According to GGA-PBEsol, AuPSr (space group Pmmm) has a DOS near E<sub>F</sub> (about ±0.4 eV) of 0.244 states/eV per atom, an isotropic shear modulus μ (Hill approximation) of 39.29 GPa, an isotropic Young's modulus in the Voigt–Reuss–Hill (VRH) scheme of 99.78 GPa and a Poisson's ratio (Hill) of 0.270. At the GGA-PBEsol level, Sb substituting for Sn in ZrPt6Sn (space group P4/mmm) (1 in 4) shows a DOS near E<sub>F</sub> (about ±0.4 eV) of 0.332 states/eV per atom. According to r2SCAN+rVV10, Al on a lattice site in fcc Fe (space group Fm-3m) (on 1 of 27 sublattice sites) has a DOS near E<sub>F</sub> (about ±0.4 eV) of 0.809 states/eV per atom, a spin polarization near E<sub>F</sub> of -67.34 %, a total magnetic moment per cell of 72.51 μB and a maximum local spin moment of 2.918 μB. At the HISS level, Mg substituting for Nb in CGaNb<sub>2</sub> MAX phase (space group P6<sub>3</sub>/mmc) (on 1 of 16 sublattice sites) shows a DOS near E<sub>F</sub> (about ±0.4 eV) of 0.283 states/eV per atom. At the DFT-LDA level, Rh substituting for Nb in NbO (space group Pm-3m) (16.7% Rh substitution) shows a DOS near E<sub>F</sub> (about ±0.4 eV) of 0.399 states/eV per atom. At the vdW-DF-cx level, cubic BaFeO3 (space group Pm-3m) shows a DOS near E<sub>F</sub> (about ±0.4 eV) of 0.267 states/eV per atom and a maximum local spin moment of 2.929 μB. At the WC level, Al substituting for Mn in Co<sub>2</sub>GeMn (space group Fm-3m) (25% Al substitution) shows a DOS near E<sub>F</sub> (about ±0.4 eV) of 0.394 states/eV per atom, a spin polarization near E<sub>F</sub> of 49.21 %, a total magnetic moment per cell of 16.04 μB and a maximum local spin moment of 2.918 μB. According to vdW-DF2, a neutral missing Cu atom (next to 12 Cu) in Cu<sub>7</sub>In (space group Fm-3m) (supercell of 32 atoms) has a DOS near E<sub>F</sub> (about ±0.4 eV) of 0.305 states/eV per atom. According to r²SCAN, Ag substituting for Cu in UCu2As2 (space group P-3m1) (1 in 12) (remark: doubtful: the cell isn't fully relaxed) has a DOS near E<sub>F</sub> (about ±0.4 eV) of 0.592 states/eV per atom, a spin polarization near E<sub>F</sub> of 59.06 %, a total magnetic moment per cell of 12.33 μB and a maximum local spin moment of 2.078 μB. According to optB88-vdW, Pt substituting for Au (9-fold site) in Au<sub>3</sub>BaSi (space group I4mm) (on 1 of 15 sublattice sites) has a DOS near E<sub>F</sub> (about ±0.4 eV) of 0.413 states/eV per atom. At the GGA-PBEsol level, Pt substituting for W in WAs2 (space group C2/m) (5% Pt) shows a DOS near E<sub>F</sub> (about ±0.4 eV) of 0.400 states/eV per atom. At the GGA-PBEsol level, Ta7PbW8 (space group C2/m) (far pair) shows a DOS near E<sub>F</sub> (about ±0.4 eV) of 0.689 states/eV per atom. According to r2SCAN+rVV10, FeNiO<sub>6</sub>Sr<sub>2</sub> (space group Fm-3m) has a DOS near E<sub>F</sub> (about ±0.4 eV) of 0.479 states/eV per atom and a maximum local spin moment of 2.905 μB. According to r²SCAN, a neutral Se vacancy in Pu4SeS3 (space group Pm-3m) (32-atom cell) has a DOS near E<sub>F</sub> (about ±0.4 eV) of 1.232 states/eV per atom, a spin polarization near E<sub>F</sub> of 75.16 %, a total magnetic moment per cell of 91.5 μB and a maximum local spin moment of 5.119 μB. At the HSEsol level, a neutral missing Pt atom in CoFe<sub>3</sub>Ni<sub>3</sub>Pt (space group Fmmm) (supercell of 32 atoms) shows a DOS near E<sub>F</sub> (about ±0.4 eV) of 0.299 states/eV per atom, a spin polarization near E<sub>F</sub> of -34.68 %, a total magnetic moment per cell of 55.45 μB and a maximum local spin moment of 3.369 μB. According to HSE, Ga substituting for Si (site 2 of 3) in C<sub>6</sub>Hf<sub>2</sub>Si<sub>3</sub>W (space group P3m1) (on 1 of 9 sublattice sites) has a DOS near E<sub>F</sub> (about ±0.4 eV) of 0.098 states/eV per atom. According to r²SCAN, a neutral missing Sc atom (3-fold site) in InS<sub>4</sub>Sc<sub>6</sub> (space group P2<sub>1</sub>/m) (supercell of 44 atoms) has a DOS near E<sub>F</sub> (about ±0.4 eV) of 0.544 states/eV per atom. According to rev-vdW-DF2, Ti substituting for Ta (site 1 of 2) in 1T'-TaTe<sub>2</sub> (space group C2/m) (on 1 of 9 sublattice sites) has a DOS near E<sub>F</sub> (about ±0.4 eV) of 0.489 states/eV per atom. According to GGA-PBEsol, VFe2Pt9 (space group P4/mmm) has a DOS near E<sub>F</sub> (about ±0.4 eV) of 1.100 states/eV per atom, a spin polarization near E<sub>F</sub> of -21.26 % and a maximum local spin moment of 3.341 μB. At the HSE level, AlBNb<sub>4</sub> (space group P4/mcc) shows a DOS near E<sub>F</sub> (about ±0.4 eV) of 0.437 states/eV per atom. At the r2SCAN+SOC level, Na substituting for Ca in As<sub>2</sub>CaNi<sub>2</sub>Y (space group P-3m1) (on 1 of 4 sublattice sites) shows a DOS near E<sub>F</sub> (about ±0.4 eV) of 0.533 states/eV per atom. According to DFT-LDA, Au substituting for Pd in Al<sub>3</sub>PdRh<sub>2</sub> (space group P4/mmm) (on 1 of 4 sublattice sites) has a DOS near E<sub>F</sub> (about ±0.4 eV) of 0.321 states/eV per atom. At the HSE level, Co<sub>5</sub>Cu<sub>2</sub>Ru (space group P-6m2) shows a DOS near E<sub>F</sub> (about ±0.4 eV) of 0.454 states/eV per atom, a spin polarization near E<sub>F</sub> of -42.33 % and a maximum local spin moment of 2.080 μB. At the v2-sregTM level, Bi substituting for Ti in CdI2-type Te<sub>2</sub>Ti (on 1 of 9 sublattice sites) shows a DOS near E<sub>F</sub> (about ±0.4 eV) of 0.465 states/eV per atom.